Crystal & Symmetry & System & lab value & Method & Remark & Calculated minimum direct energy gap [eV] \\
\hline
anatase TiO2 & - & +3% biaxial strain in the (001) plane & unstrained TiO2 (anatase, I41/amd): smallest direct gap 3.5 eV & HSE & - & 3.845 \\
AlN & - & - & band gap 6.2 eV (wurtzite, 298 K) & GW (G0W0 from PBE) & - & 5.970 \\
Mg5ZnO6 & C2/m & - & - & GGA-PBEsol & - & 3.787 \\
Ti2Sn3S5Se5 & P3m1 & - & - & WC & doubtful: the gap is so narrow that the bands may be crossed or inverted & 0.108 \\
CuBiNF & P3m1 & on the lattice of CuInNF & - & HSEsol & - & 1.431 \\
Sc2BaSnO6 & R3 & - & - & HSE & - & 4.448 \\
Ga3AlP4 & Pmm2 & - & - & PBE0@PBE & - & 2.913 \\
Sr2GaTaO6 & Fm-3m & - & - & GGA-PBE & - & 4.062 \\
SiGe & P-6m2 & -1.5% biaxial strain in the (10-10) plane & - & HSE06@PBE & - & 0.930 \\
AlIn3N4 & Imm2 & - & - & PBE+D3(BJ) & doubtful: the gap is so narrow that the bands may be crossed or inverted & 0.110 \\
Ba3SrO4 & Pm-3m & +0.75% shear strain between [110] and [001] & - & revPBE & - & 2.311 \\
NaNbS2 & P63/mmc & +3% biaxial strain in the (11-20) plane & - & HSE06@PBE & - & 1.669 \\